First-principles data

As1 Be3 La2 P3 in P-6m2 | PBEsol (remark: doubtful: it includes the strain energy of another functional's geometry) | energy of mixing from Be3La2P4 and Be3La2As4 in the P-6m2 structure: -2.934 meV/atom